low-density amorphous InGaZnO4 (5.53 g/cm³), O atom (bonded to 2 In and 2 Zn; 3.78 Å from the defect) at interstitial H (charge +1; as a hydroxyl; nearest metals Ga at 2.3 Å, In at 2.8 Å, In at 2.9 Å, In at 3.2 Å and In at 3.3 Å) by LAK on r2SCAN geometries (remark: such values missed their lab check; a learned potential made the glass) => nuclear quadrupole coupling constant C_Q of ¹⁷O 3.10 MHz